First-principles data

Q: What does optB88-vdW//r2SCAN+rVV10 give for the reaction NH2* + Si(nBu)(OH)3 → C4H11O3Si* + NH3 (Si(nBu)(OH)3 = butyltrihydroxysilane) on NH2/NH-terminated amorphous Si3N4 (4.3 NH2/nm², 4.3 NH/nm²) (1.16 nm² cell) (remark: not checked against measurements; its edge-sharing tetrahedra may be unusually reactive; one patch of a glass that a learned potential made; the slab has a lower form)?
A: The energy change of reaction from isolated reactants to adsorbed products is -1.85 eV, the ΔEr for non-interacting reactants going to non-interacting products is -1.43 eV and the desorption energy E_des of the gas-phase product is 0.43 eV.

Q: What does rev-vdW-DF2//r2SCAN+rVV10 give for the etch step *ReCl2 + *Cl → ReCl3(g) (the Re is an adatom, and takes Cl from the terrace) on (0001) surface of rhenium carrying 5.7 Cl per nm² on the terrace (1.05 nm² cell) (remark: not checked against measurements)?
A: The ΔE_rxn (to adsorbed products) is 0.61 eV and the ΔE_rxn with the product adsorbed in its lowest-energy form found is 0.38 eV.

Task: estimate the RPBE//r2SCAN+rVV10 result for the reaction Cl* + H* → HCl(g) (recombinative desorption) at neighbouring atoms of two dimers in one row (Ge-Cl and Sn-H) on otherwise uncovered germanium (001) surface with 2×1 periodicity (2.56 nm² cell) (remark: not checked against measurements).
Answer: overall reaction energy, products separated 0.72 eV, reaction energy with products still adsorbed 0.75 eV and desorption energy E_des (gaseous product) -0.03 eV

Task: estimate the rev-vdW-DF2 result for MoF5* → MoF4* + F* on the Si-terminated Mo3Si(110) surface (remark: this method puts whole depositions too far uphill; a bond is so stretched that an adsorbate may be little more than its pieces).
Answer: reaction energy for separately adsorbed reactants and products -0.73 eV

Task: estimate the optB88-vdW//r2SCAN+rVV10 result for the reaction O-H* + Ta(NMe2)5 → O-Ta(NMe2)4* + HNMe2 (Ta(NMe2)5 = pentakis(dimethylamido)tantalum) at a full inhibitor layer of bis(dimethylamino)dimethylsilane (bound by SiMe2(NMe2)2 + H* → SiC4H12N* + C2H7N; 0.7 per nm²) on methyl-functionalized amorphous SiO2 (model of SiOCH) with 2.8 Si-CH3/nm² and 1.4 OH/nm² (1.45 nm² cell) (remark: not checked against measurements; one patch of a glass that a learned potential made; the slab may have a lower form).
Answer: energy change of reaction from isolated reactants to adsorbed products -1.32 eV and ΔEr for non-interacting reactants going to non-interacting products -0.87 eV

Q: What does rev-vdW-DF2 give for the reaction Ru(Me-amd)* → Ru* + Me-amd* on Ru(10-11) (Me-amd: N,N'-dimethylacetamidinate) (remark: this method puts whole depositions too far uphill)?
A: The reaction energy for separately adsorbed reactants and products is -0.34 eV.

Task: estimate the rev-vdW-DF2 result for the reaction cyclo[C(CH2CH3)CH2CH2CH2CH2]* → cyclo[C(CH2CH3)CH2CH2CH2CH]* + H* on Ni-terminated δ-Ni2Si(100) (axes b < a < c) (remark: not checked against measurements).
Answer: reaction energy for separately adsorbed reactants and products -0.41 eV

Q: What does rev-vdW-DF2 give for the reaction SiI* → I* + Si* on Si-terminated ZrSi2(021) (axes c < a < b) (remark: not checked against measurements)?
A: The reaction energy for separately adsorbed reactants and products is -0.54 eV.